Simulation summary

Crystal	Symmetry	System	Method	Remark	Result
AlN	F-43m	Si on N's site at the intrinsic stacking fault on (111), -1 charge state, referenced to the corresponding bulk site on the energetically favored side of the polar fault	PBEsol on rescaled r2SCAN geometries (VASP)	not checked against measurements; uncertain by about 0.02 eV from the potential step across the fault	site energy (0.3 Å from the fault's middle towards the anion face, in hexagonal stacking) 0.514 eV; site energy (2.2 Å from the fault's middle towards the cation face, in hexagonal stacking) 0.624 eV; site energy (2.8 Å from the fault's middle towards the anion face, in cubic stacking) 0.098 eV
Cu	Fm-3m	solute Zn on the (111) surface, unreconstructed vicinal (557) surface, A-type steps, terrace width 12.4 Å, one Zn per 7.6 Å of step length, relative to Zn substituting for a surface Cu atom at the terrace center	RPBE on rescaled PBEsol geometries	not checked against measurements	site energy (in place of a step-edge Cu atom) -0.04 eV; site energy (in place of a top-layer Cu atom at the step's foot) 0.08 eV; site energy (attached to the step as an adatom, with the extra Cu atom at the bulk's energy) 0.08 eV; site energy (as an adatom on the terrace, with the extra Cu atom at the bulk's energy) 0.49 eV
Pt	Fm-3m	solute Co on the (111) surface, unreconstructed vicinal (332) surface, close-packed B-type steps (triangular microfacet), terrace width 12.8 Å, one Co per 8.3 Å of step length, relative to Co substituting for a surface Pt atom at the terrace center	RPBE on rescaled PBEsol geometries	not checked against measurements	site energy (in place of a step-edge Pt atom) 0.00 eV; site energy (in place of a top-layer Pt atom at the step's foot) -0.01 eV; site energy (attached to the step as an adatom, with the extra Pt atom at the bulk's energy) 0.45 eV; site energy (as an adatom on the terrace, with the extra Pt atom at the bulk's energy) 0.92 eV
InP	F-43m	interstitial Li at the coherent twin boundary on (111), a rotation twin, charge +1, relative to its lowest site in the bulk on the polar fault's lower-energy side	r2SCAN (VASP)	not checked against measurements; uncertain by about 0.005 eV from the potential step across the fault	site energy (6.5 Å from the fault's middle towards the anion face, beside 4 P) 0.016 eV; site energy (7.3 Å from the fault's middle towards the anion face, beside 4 In and 6 P) 0.536 eV
SiC	P63mc	O on Si's site at the single Shockley stacking fault (3,1) on (0001), 4H polytype, Zhdanov numbers counted towards the Si face, charge 0, relative to its hexagonal site in the bulk	PBEsol on rescaled r2SCAN geometries (VASP)	not checked against measurements	site energy (0.9 Å from the fault's middle towards the anion face, in cubic stacking) 0.011 eV; site energy (1.6 Å from the fault's middle towards the cation face, in hexagonal stacking) -0.009 eV; site energy (4.1 Å from the fault's middle towards the cation face, in hexagonal stacking) -0.020 eV
C	Fd-3m	Sb on C's site at the intrinsic stacking fault on (111), defect charge 0, associated carrier present (high-doping regime), vs. its site in the bulk	HSE06 on r2SCAN geometries (VASP)	not checked against measurements; the cell has little or no gap	site energy (0.3 Å from the fault's middle, in hexagonal stacking) -0.567 eV; site energy (1.8 Å from the fault's middle, in hexagonal stacking) -0.191 eV
BP	F-43m	Sn on P's site at the coherent twin boundary on (111), rotation-type twin, net charge -1, vs. the equivalent bulk site on whichever side of the polar fault is lower in energy	HSE06 on r2SCAN geometries (VASP)	not checked against measurements; uncertain by about 0.005 eV from the potential step across the fault	site energy (1.0 Å from the fault's middle towards the cation face, in hexagonal stacking) -0.159 eV; site energy (1.6 Å from the fault's middle towards the anion face, in cubic stacking) -0.026 eV